[r2SCAN+rVV10] La₅Sb₄Te (space group Immm, no. 71): shear modulus G = 33 GPa, Young's modulus E = 84 GPa
[DFT (r2SCAN)] NbGeH (space group P-6m2, no. 187): shear modulus G = 110 GPa, Young's modulus E = 271 GPa
[DFT (r2SCAN)] Ta₄MoMn (space group P4/mmm, no. 123): shear modulus G = 92 GPa, Young's modulus E = 243 GPa
[DFT (r2SCAN)] titanium(IV) carbonate (space group P2₁/c, no. 14): shear modulus G = 27 GPa, Young's modulus E = 65 GPa
[DFT (r2SCAN)] YIr₂Si₂ (space group I4/mmm, no. 139): shear modulus G = 115 GPa, Young's modulus E = 287 GPa
[DFT (r2SCAN)] Nd₃CdO (space group Pm-3m, no. 221): shear modulus G = 46 GPa, Young's modulus E = 114 GPa
[r2SCAN+rVV10] perovskite rubidium trifluoromanganate (space group Pm-3m, no. 221): shear modulus G = 35 GPa, Young's modulus E = 90 GPa [experiment: shear modulus 34.1 GPa (perovskite (cubic), 295 K, Hill average from single-crystal constants, ultrasonic pulse)]
[DFT (r2SCAN)] Fe₇Ga₃ (space group C2/m, no. 12): shear modulus G = 49 GPa, Young's modulus E = 134 GPa
[DFT (r2SCAN)] Ca₄Au₅Ge₃ (space group P-6m2, no. 187): shear modulus G = 35 GPa, Young's modulus E = 89 GPa
[r2SCAN+rVV10] stannic sulfide (space group Fdd2, no. 43): shear modulus G = 9 GPa, Young's modulus E = 24 GPa
[DFT (r2SCAN)] Ti₃Re (space group Immm, no. 71): shear modulus G = 78 GPa, Young's modulus E = 199 GPa
[r2SCAN+rVV10] MgHg₂Cd₂Te₅ (space group R3m, no. 160): shear modulus G = 13 GPa, Young's modulus E = 36 GPa
[DFT (r2SCAN)] Ca₃Ta₂O₈ (space group I4₁/a, no. 88): shear modulus G = 62 GPa, Young's modulus E = 161 GPa
[DFT (r2SCAN)] Zr4GaC2 (space group Cmcm): shear modulus G = 103 GPa, Young's modulus E = 254 GPa
[DFT (r2SCAN)] Mg₂ScCr₃S₈ (space group R-3m, no. 166): shear modulus G = 33 GPa, Young's modulus E = 87 GPa
[DFT (r2SCAN)] Pr2Ni3Si5 (space group Ibam): shear modulus G = 85 GPa, Young's modulus E = 209 GPa